We ran PET-OMAD-S (machine-learned potential) on Ga4SbP3 (P-43m) and found that its formation enthalpy is -0.28 eV atom⁻¹.
When Sb₃Ga₂PAs₄ (No. 160) is calculated with GGA-PBEsol (remark: doubtful: the cells may differ in a second way, such as a distortion that only some of them made, so their differences needn't come from the stated change), the formation enthalpy is -0.07 eV atom⁻¹.
We ran r2SCAN meta-GGA on WSn₂SiO₈ (No. 160) and found that its formation enthalpy is -1.92 eV atom⁻¹.
When Sn5Si3 (P3m1) is calculated with GGA-PBE (remark: doubtful: it includes the strain energy of another functional's geometry), the formation enthalpy is 0.20 eV atom⁻¹.
We ran vdW-DF2 on SnBaO₃ (No. 74) (remark: doubtful: it includes the strain energy of another functional's geometry) and found that its formation enthalpy is -2.33 eV atom⁻¹.
When AlAuO₂ (No. 156) is calculated with PBE+D3(BJ) (remark: doubtful: it includes the strain energy of another functional's geometry), the formation enthalpy is -1.31 eV atom⁻¹.
When Ni₃Ti₃Ge₂Si (No. 174) is calculated with MACE-MPA-0 (machine-learned potential), the formation enthalpy is -0.70 eV atom⁻¹.
When Zn₅Hg₂S₆Te (No. 160) is calculated with DFT-LDA, the formation enthalpy is -0.59 eV atom⁻¹.
We ran r2SCAN meta-GGA on PbSi2CGe2 (P3m1) (remark: doubtful: it includes the strain energy of another functional's geometry) and found that its formation enthalpy is 0.37 eV atom⁻¹.
We ran MACE-MPA-0 (machine-learned potential) on 2H-SiC (initial structure: wurtzite) and found that its formation enthalpy is -0.27 eV atom⁻¹. As measured, SiC (3C, F-43m) has a formation enthalpy of -62.7 kJ/mol, or -0.325 eV/atom (298 K).
We ran LAK on Sn₂CuIn (No. 51) (remark: doubtful: it includes the strain energy of another functional's geometry) and found that its formation enthalpy is 0.26 eV atom⁻¹.
We ran GGA-PBEsol on Fe₂ReSi (No. 225) and found that its formation enthalpy is -0.12 eV atom⁻¹.
When Cr₂SbTe₂ (No. 194) is calculated with r2SCAN meta-GGA (remark: doubtful: it includes the strain energy of another functional's geometry), the formation enthalpy is -0.29 eV atom⁻¹.
We ran GGA-PBEsol on ZnPbGeSe₄ (No. 82) and found that its formation enthalpy is -0.31 eV atom⁻¹.
We ran MACE-MPA-0 (machine-learned potential) on Ir₂Si (No. 194) and found that its formation enthalpy is -0.30 eV atom⁻¹.
When ordered Sn₀.₁Si₀.₄Ge₀.₅ (No. 119) is calculated with PET-OMAD-S (machine-learned potential), the formation enthalpy is 0.04 eV atom⁻¹.